a-Ga-Zn-O (cation ratio Ga:Zn = 1:5), Zn atom (neighbours O at 1.90, 1.96, 1.96 and 2.01 Å; nearest metal Zn at 2.59 Å; 3.76 Å from the defect) at an O vacancy (charge +2; the missing O was bonded to 1 Ga and 2 Zn; nearest metals Ga at 2.4 Å, Zn at 2.7 Å, Zn at 2.7 Å, Zn at 2.7 Å and Zn at 2.8 Å); LAK on r2SCAN geometries (remark: such values missed their lab check; a learned potential made the glass; the sign means little, as η is near 1); ⁶⁷Zn NMR quadrupolar coupling parameter C_Q -17.1 MHz; quadrupolar asymmetry 0.90
amorphous In-Zn oxide (In:Zn = 1:3), Zn atom (bonded to 4 O; 3.12 Å from the defect) at an O vacancy (charge +2; the missing O was bonded to 1 In and 3 Zn; nearest metals Zn at 2.3 Å, Zn at 2.3 Å, Zn at 2.5 Å, In at 2.5 Å and Zn at 3.1 Å); LAK on r2SCAN geometries (remark: such values missed their lab check; a learned potential made the glass; includes a lasting rearrangement of the glass); ⁶⁷Zn NMR quadrupolar coupling parameter C_Q -14.9 MHz
a-Ga-Zn-O (cation ratio Ga:Zn = 1:1), Zn atom (bonded to 5 O at 1.95 to 2.30 Å), quenched, defect-free, sample ID 4; r2SCAN with semicore states (remark: such values missed their lab check; a learned potential made the glass); ⁶⁷Zn NMR quadrupolar coupling parameter C_Q 33.2 MHz
a-In-Zn-O (cation ratio In:Zn = 1:5), Zn atom (bonded to 5 O; 3.33 Å from the defect) at two interstitial H from a split H2 (charge 0; as one H on metal and a hydroxyl; the metals nearest to either H are Zn at 1.7 Å, Zn at 1.7 Å, Zn at 2.3 Å, Zn at 2.4 Å and Zn at 2.6 Å); DFT (r2SCAN) (remark: such values missed their lab check; a learned potential made the glass); ⁶⁷Zn NMR quadrupolar coupling parameter C_Q 25.8 MHz; quadrupolar asymmetry 0.41
a-Ga-Zn-O (cation ratio Ga:Zn = 2:1), Zn atom (bonded to 4 O; 2.96 Å from the defect) at interstitial H (charge -1; as H on metal; nearest metals Ga at 1.6 Å, Ga at 2.7 Å, Zn at 2.8 Å, Zn at 3.0 Å and Ga at 3.0 Å); LAK on r2SCAN geometries (remark: such values missed their lab check; a learned potential made the glass; usually not the lowest form at this charge; includes a lasting rearrangement of the glass); ⁶⁷Zn NMR quadrupolar coupling parameter C_Q 27.7 MHz
a-Ga-Zn-O (cation ratio Ga:Zn = 1:2), Zn atom (bonded to 3 O at 1.87 to 1.96 Å), quenched, defect-free, sample ID 5; r2SCAN with semicore states (remark: such values missed their lab check; a learned potential made the glass); ⁶⁷Zn NMR quadrupolar coupling parameter C_Q 50.4 MHz
a-In-Zn-O (cation ratio In:Zn = 1:2), Zn atom (bonded to 5 O; 2.42 Å from the defect) at an O vacancy holding two H (charge +2; as one H on metal and a hydroxyl; the missing O was bonded to 2 In and 1 Zn; nearest metals Zn at 1.9 Å, In at 2.0 Å, In at 2.0 Å, In at 3.2 Å and Zn at 3.9 Å); DFT (r2SCAN) (remark: such values missed their lab check; a learned potential made the glass); ⁶⁷Zn NMR quadrupolar coupling parameter C_Q -14.9 MHz; quadrupolar asymmetry 0.50
amorphous 1:3:6 indium-gallium-zinc oxide, Zn atom (bonded to 4 O; to 5 O without the defect; 2.68 Å from the defect) at an O vacancy holding two H (charge 0; as two H on metals; the missing O was bonded to 1 Ga and 3 Zn; nearest metals Ga at 1.6 Å, Zn at 2.1 Å, Zn at 2.2 Å, Zn at 2.7 Å and Zn at 3.4 Å); HSE06 on r2SCAN geometries (remark: such values missed their lab check; a learned potential made the glass); ⁶⁷Zn NMR quadrupolar coupling parameter C_Q 17.0 MHz
amorphous 2:1:2 indium-gallium-zinc oxide, Zn atom (bonded to 4 O; 3.62 Å from the defect) at two interstitial H from a split H2 (charge 0; as one H on metal and a hydroxyl; the metals nearest to either H are Zn at 1.6 Å, In at 2.7 Å, In at 2.8 Å, Zn at 2.8 Å and In at 3.1 Å); DFT (r2SCAN) (remark: such values missed their lab check; a learned potential made the glass); ⁶⁷Zn NMR quadrupolar coupling parameter C_Q -20.0 MHz; quadrupolar asymmetry 0.30
amorphous 2:1:3 indium-gallium-zinc oxide, Zn atom (bonded to 4 O; 3.07 Å from the defect) at an O vacancy (charge 0; the missing O was bonded to 1 Ga and 2 Zn; nearest metals Ga at 1.4 Å, Zn at 1.5 Å, Zn at 2.1 Å, Zn at 3.1 Å and In at 3.5 Å); HSE06 on r2SCAN geometries (remark: such values missed their lab check; a learned potential made the glass); ⁶⁷Zn NMR quadrupolar coupling parameter C_Q 31.4 MHz
a-InGaZnO4 obtained at a quenching rate of 270 K ps⁻¹, Zn atom (bonded to 4 O; 3.86 Å from the defect) at two interstitial H from a split H2 (charge 0; as one H on metal and a hydroxyl; the metals nearest to either H are Zn at 1.7 Å, In at 2.1 Å, Zn at 2.5 Å, Zn at 2.5 Å and In at 2.7 Å); LAK on r2SCAN geometries (remark: such values missed their lab check; a learned potential made the glass); ⁶⁷Zn NMR quadrupolar coupling parameter C_Q -25.7 MHz
a-In-Zn-O (cation ratio In:Zn = 2:1), Zn atom (bonded to 4 O; 2.49 Å from the defect) at interstitial H (charge +1; as a hydroxyl; nearest metals Zn at 2.4 Å, Zn at 2.5 Å, In at 2.6 Å, Zn at 2.6 Å and Zn at 3.0 Å); DFT (r2SCAN) (remark: such values missed their lab check; a learned potential made the glass); ⁶⁷Zn NMR quadrupolar coupling parameter C_Q 15.4 MHz; quadrupolar asymmetry 0.52